{"formula": "K2ZnGeO4", "sg": "I-4", "xc": "HSE06", "computed smallest direct gap [eV]": 4.713}
{"formula": "SrAg6F8", "sg": "R-3", "case": "-1.5% [1-100] uniaxial strain", "xc": "RS-DDH", "computed smallest direct gap [eV]": 3.425}
{"formula": "Ba2SrSO6", "sg": "Fm-3m", "xc": "PBEsol", "computed smallest direct gap [eV]": 3.633}
{"formula": "Ba3Ga2O6", "sg": "I4/mmm", "xc": "evGW@r2SCAN", "computed smallest direct gap [eV]": 3.186}
{"formula": "MgCdZnTe3", "sg": "R3m", "xc": "r2SCAN-L", "computed smallest direct gap [eV]": 1.374}
{"formula": "Rb2TiCl4Br2", "sg": "I4/mmm", "xc": "SCAN0", "computed smallest direct gap [eV]": 4.092}
{"formula": "Li5CuO4", "sg": "C2/m", "xc": "PBEsol+U", "computed smallest direct gap [eV]": 1.589}
{"formula": "CaLa2TiO6", "sg": "R3", "xc": "revPBE0+SOC", "computed smallest direct gap [eV]": 6.062}